Simulation summary

1. CdSe (F-43m), (111) surface, 21.2 Å slab, with a stepped cut in a cell of 8.67 × 8.67 Å at 60°, on one of the slab's two faces, for the Se atom 0.86 Å below the outermost atom: r2SCAN (remark: may depend on the slab's thickness) q_Bader -0.74 e, d_min(Se-Cd) 2.594 Å